Bi substituting for Ge in L12 Fe3Ge (site fraction 1/8) was studied in DFT-PBEsol, where its density of states within about 0.4 eV of the Fermi energy equals 1.007 states/eV per atom, its spin polarization near E_F equals -51.64 %, its M_tot per cell equals 49.32 μ_B and its largest atomic spin magnetic moment equals 2.147 μ_B.
A neutral S vacancy (site 2 of 3) in NbW3S3Se5 (Pm) (24-atom cell) was studied in DFT-HSE06 (remark: doubtful: the k-mesh, or the interpolation on it, may be too coarse), where its density of states within about 0.4 eV of the Fermi energy equals 0.204 states/eV per atom.